## Al8P5Sb3 in Pm, +0.75% biaxial strain parallel to (010)
MACE-MPA-0+D3(BJ) (machine-learned potential) results
volume: 23.2 Å³ per atom

## CrAs2 in C2/m
HSEsol results
volume: 14.3 Å³ per atom

## W2IrNi in Pmmm, in the unit cell of W2IrPt
PBEsol results
electron-phonon coupling constant λ: 0.570
electrons' mean free path at 300 K: 5.393 nm

## ZrTaAu8 in Cmmm
HSE06 results
theoretical band gap: 0.00 eV

## CsKNa2S2 in P4mm
WC results
theoretical band gap: 2.25 eV

## Ba2NiTeO6 in Fm-3m
HSE06 results
remark: not the ground state
magnetic moment: 0.20 μB per atom

## SrCa3S4 in P4/mmm
PET-OMAD-S (machine-learned potential) results
volume: 23.5 Å³ per atom

## BaMgAl3 in F222
HSE06 results
volume: 25.0 Å³ per atom

## InGaPAs in P3m1
PBEsol results
formation energy: -0.25 eV per atom

## LaScO3 in P2_1/m
r2SCAN results
formation energy: -3.74 eV per atom

## HfMoSe2Te2 in P-6m2
LDA results
density of states within about 0.2 eV of the Fermi level: 0.412 states/eV per atom

## Ga2NAs in P3m1, +1% biaxial strain in the (0001) plane
SCAN results
density of states within about 0.2 eV of the Fermi level: 0.113 states/eV per atom
energy relative to the unstrained cell: 2.001 meV/atom
mean in-plane stress, positive in tension: 1.493 GPa